## InGeTe3 in R-3
HSE06+D3 results
volume: 32.0 Å^3/atom

## Ba5Sb2O2 in No. 12
r2SCAN meta-GGA results
volume: 34.2 Å^3/atom

## In3GaTeSe2S in No. 6
r²SCAN+D3(BJ) results
E_form: -0.62 eV/atom

## Pb2CdS3(100) in No. 44, film thickness 8.4 Å
SCAN+rVV10 results
E_vac − E_CBM: 3.55 eV